With r2SCAN ΔSCF on r2SCAN+rVV10 geometries, we obtain for a C atom (bonded to 2 H and 2 C; one of 2 alike) of intact adsorbed BuSH on Ir(111) with one fcc-bound O atom per four top-layer Ir atoms (2×2 periodicity) (θ = 0.98 nm⁻²) (remark: its lab check passed, but had no case like this; the hole is probably overscreened in this small cell) an E_B(C 1s) (E_F = 0, calibrated to one experimental line) of 284.38 eV. Calculations on C2H6 adsorbed on Si(100)-(2×1), with one Cl on each dimer atom (coverage 0.85 per nm², intact) with RPBE-D3//r2SCAN+rVV10 (remark: not checked against measurements) yield an adsorption energy, defined as E(adsorbate/surface) − E(surface) − E(free adsorbate) of -0.17 eV. Calculations on CH3C(CH)CH2(a) → CH3C(CH)CH(a) + H(a) on the W(110) facet with rev-vdW-DF2 (remark: this method missed its lab check) yield an E_a from the adsorbed reactant of 0.33 eV. Calculations on the gas-phase ion-pair formation e⁻ + SnCl3(OPh) → SnCl2(OPh)⁺ (rearranged) + Cl⁻ + e⁻ with B2GP-PLYP-D3(BJ)//ωB97X-D3(BJ) (remark: not checked against measurements) yield a thermochemical threshold E_th(0 K) of 7.30 eV. With LAK on r2SCAN geometries, we obtain for an In atom (bonded to 5 O; to 6 O without the defect; 2.27 Å from the defect) at an O vacancy (charge +2; the missing O was bonded to 3 In; nearest metals In at 2.3 Å, In at 2.6 Å, In at 2.7 Å, Ga at 2.8 Å and Ga at 3.1 Å) in melt-quenched amorphous InGaZnO4 (quench rate 3 K/ps) (remark: such values missed their lab check, which had only other elements; a learned potential made the glass; the sign means little, as η is near 1) a C_Q(¹¹⁵In) of -226 MHz. Calculations on Ru_3 adsorbed on pristine rutile TiO2(110) (best structure from the search, no reaction with the substrate) with rev-vdW-DF2 (remark: the same calculation in r2SCAN+rVV10 missed its lab check; depends on the slab's thickness) yield a binding energy per atom relative to isolated adatoms (positive = bound) of 1.45 eV, an adatom detachment energy (one atom, final state an isolated adatom) of 1.75 eV, a ΔE per atom relative to bulk metal of 2.95 eV and a mean adsorption energy per atom relative to free atoms (positive = exothermic) of 4.21 eV. Calculations on a Ga atom (bonded to 4 O; 3.76 Å from the defect) at an O vacancy holding one H (charge +1; as H on metal; the missing O was bonded to 2 In, 1 Ga and 1 Zn; nearest metals In at 1.8 Å, Zn at 2.2 Å, Ga at 2.2 Å, In at 2.5 Å and Zn at 3.4 Å) in a-In–Ga–Zn–O with cation ratio In:Ga:Zn = 1:3:6 with r2SCAN (remark: not checked against measurements; a learned potential made the glass; includes a lasting rearrangement of the glass; without the cell's charged background, about 0.2 eV higher per unit of positive charge; with the core hole its sign may differ) yield an initial-state Ga 1s core-level shift (CLS) from the mean Ga binding energy in the defect-free film of -0.10 eV and an initial-state Ga 1s core-level binding energy shift relative to the same atom in the defect-free structure of 0.33 eV. Calculations on the reaction CH3CH(CH2)NCHCNC(CH2)CH2* + O* → CH3CH(CH)NCHCNC(CH2)CH2* + OH* on Ni(111) with harmonic transition-state theory on RPBE//rev-vdW-DF2 yield a log10 of the forward rate constant in site⁻¹ s⁻¹ at 200 °C and unit coverages of 1.7, a log10 of the forward rate constant in site⁻¹ s⁻¹ at 300 °C and unit coverages of 3.7, a log10 of the forward rate constant in site⁻¹ s⁻¹ at 400 °C and unit coverages of 5.2 and a log10 of the reverse rate constant in s⁻¹ at 300 °C, per site at unit coverages of 3.9. With a collision-limit estimate on r2SCAN-D4//PBE0-D3(BJ), we obtain for the gas-phase reaction MnF2 → MnF + F (remark: not checked against measurements) a log10 of the upper-bound first-order rate constant (s⁻¹) in the high-pressure limit at 200 °C of -42.6, a log10 of the upper-bound first-order rate constant (s⁻¹) in the high-pressure limit at 300 °C of -32.3 and a log10 of the upper-bound first-order rate constant (s⁻¹) in the high-pressure limit at 400 °C of -25.0. With ωB97M(2)//PBE0-D3(BJ), we obtain for the gas-phase reaction Zn(iBu)Cl → ZnCl + iBu (remark: the same calculation in ωB97M-V missed its lab check) a bond dissociation enthalpy (BDE) at 298 K of 307.3 kJ/mol. With ωB97M-V//ωB97X-D3(BJ), we obtain for the gas-phase dissociative electron attachment e⁻ + GeH(NMe2)2 → Ge(NMe2)2 + H⁻ (remark: not checked against measurements) a thermochemical threshold E_th(0 K) of 0.50 eV. With ωB97X-D3(BJ), we obtain for gaseous Pt(SiH3)(CH3)2Cp a total dipole moment of 2.18 D. With B2GP-PLYP-D3(BJ)//ωB97X-D3(BJ), we obtain for the gas-phase dissociative electron attachment e⁻ + nPr → C2H5 + CH2⁻ (parent molecule: propyl radical) (remark: not checked against measurements) a thermochemical threshold E_th(0 K) of 3.56 eV. Calculations on acid hydrolysis of the Si–O bond in the SiO2 cluster model Si(OSiH3)2(OH)-OSiH3 by aqueous H3O⁺ (extra explicit waters: 3, etchant: 1 M, mechanism: associative) with DLPNO-CCSD(T)/CBS//B3LYP-D4 plus ωB97M-V/SMD solvation (remark: this method missed its lab check; a structure keeps a stray imaginary mode; probably too high, as the hydronium must stay beside the bond) yield a G(INT2, adduct) − G(separated reactants) at 25 °C of 86.9 kJ/mol. Calculations on dissociative electron ionisation of an isolated TaCl(NH2) molecule into TaCl⁺, neutral NH2 and 2 outgoing electrons with B2GP-PLYP-D3(BJ)//ωB97X-D3(BJ) (remark: not checked against measurements; a ground state's spin is unsure) yield a thermochemical threshold E_th(0 K) of 12.09 eV. Calculations on the α-Al2O3(0001)-supported Ni_6 cluster (bare support) (most favorable lying-down configuration) with r2SCAN+rVV10 (remark: the flat form isn't level) yield a minimum Ni–Ni distance within the cluster of 2.31 Å, a shortest distance to a surface O atom of 1.97 Å, a Bader net charge on the supported cluster (positive = electron-deficient) of -0.11 e, a m_s of the cluster (Hirshfeld, net) of 6.0 Bohr magnetons and a cluster adhesion energy referenced to the unrelaxed gas-phase cluster in its supported shape (positive means bound) of 7.91 eV. Calculations on the formation of N(CH3)2* and SiF3* from SiF3N(CH3)2* on (021)-oriented C49-TiSi2 with silicon termination (axis convention a < c < b) with harmonic transition-state theory on r2SCAN+rVV10//rev-vdW-DF2 (remark: the same calculation in rev-vdW-DF2 missed its lab check on barriers; DFT didn't follow the whole path) yield a log10 of the forward rate coefficient in s⁻¹ at 200 °C of 4.2, a log10 of the forward rate coefficient in s⁻¹ at 300 °C of 5.3, a log10 of the forward rate coefficient in s⁻¹ at 400 °C of 6.1, a log10 of the reverse rate constant in s⁻¹ at 300 °C, per site at unit coverages of -0.8 and a log10 of the reaction probability per gas-surface collision at 300 °C of -7.3. Calculations on Fe migration along the Σ9 (221)[1-10] symmetrical tilt grain boundary in fcc Cu with RPBE (remark: the same calculation in r2SCAN missed its lab check) yield an activation energy Q for diffusion parallel to [1-10], incl. any defect formation of 0.94 eV, an activation energy Q for diffusion parallel to [11-4], incl. any defect formation of 0.96 eV, an activation energy difference relative to bulk diffusion, along the easiest direction of -0.82 eV and a Q_gb − Q_v + E_seg (minimum over directions, E_seg < 0 for segregation) of -0.85 eV. Calculations on aqueous Si–N hydrolysis assisted by H3PO4 at the SiF-NH corner site of a Si4(NH)6 cage cluster model of silicon nitride with the remaining corners capped by H (extra explicit waters: 3, etchant: 1 M, mechanism: associative) with B3LYP-D4/C-PCM (remark: this method missed its lab check; ωB97M-V's Si-N barriers are far below those from measured etch rates) yield an increase in Gibbs energy at 25 °C across the pair of points setting the barrier in ωB97M-V of -1.8 kJ/mol. With ωB97M-V/SMD//B3LYP-D4, we obtain for the first intermediate in the aqueous cleavage of the Si-Si bond of SiH2(SiH3)-SiH3 (a cluster model of silicon) by water (helped by ethylenediamine) (3 further explicit waters, etchant at 1 mol/L, associative path; at this point: adduct) a Wiberg index of the scissile Si–Si bond to the leaving group of 0.96, an IAO net charge q(Si) of the central atom of 0.41 e, an IAO-derived partial atomic charge on the Si being displaced of 0.32 e and a Wiberg bond order (WBO) of the new silicon–oxygen bond of 0.36. Calculations on monoclinic (P21/c) HfO2 (clamped to the polar phase's (011) plane at 0% biaxial strain, in its own lowest orientation) with LDA (remark: not checked against measurements) yield a calculated bandgap of 4.23 eV. Calculations on an interstitial O solute at the symmetric Σ5 (210) grain boundary with tilt axis [001] in CsCl-structure RuAl (0.84 solute atoms/nm²) with LAK + Landauer transport (remark: the same calculation in r2SCAN missed its lab check on pure metals' clean boundaries; may not be converged) yield a segregation-induced change in GB specific resistance of -0.010 fΩ m², a specific resistance (resistance × area) of 1.94 fΩ m², an average reflection probability R of 72.1 % and a Landauer conductance per unit cross-sectional area of 0.3711 ×10¹⁵ S/m². With r2SCAN, we obtain for an H atom (of a hydroxyl; nearest O at 0.966 and 2.13 Å; its O has Zn at 1.96 Å (which has 4 O), In at 2.13 Å (6 O)) at interstitial H (charge -1; as a hydroxyl; nearest metals Zn at 2.4 Å, In at 2.5 Å, Zn at 2.6 Å, In at 2.6 Å and Zn at 2.8 Å) in amorphous In-Zn-O with In:Zn = 1:3 (remark: such values missed their lab check, which had only other elements; a learned potential made the glass; metals trap two of the electrons, and in HSE06 such forms are almost never as stable as charge +1; includes a lasting rearrangement of the glass) a nuclear quadrupole coupling constant C_Q of ²H of 0.295 MHz and an EFG asymmetry parameter η of 0.06. Calculations on C on N's site in wurtzite AlN (P63mc) (net spin 2 μB at charge +1 and 1 μB at charge 0) with HSE06 (remark: such values missed their lab check) yield a lattice relaxation energy in charge state +1, starting from the relaxed structure of charge state 0 of 0.71 eV, a Huang–Rhys factor on the q = +1 potential energy surface, starting from the q = 0 structure of 12, an effective phonon frequency ħΩ for charge state +1 in the +1/0 configuration coordinate diagram of 49 meV, a lattice relaxation energy in charge state 0, starting from the relaxed structure of charge state +1 of 0.82 eV, a Huang–Rhys factor on the q = 0 potential energy surface, starting from the q = +1 structure of 13 and an effective phonon frequency ħΩ for charge state 0 in the +1/0 configuration coordinate diagram of 56 meV.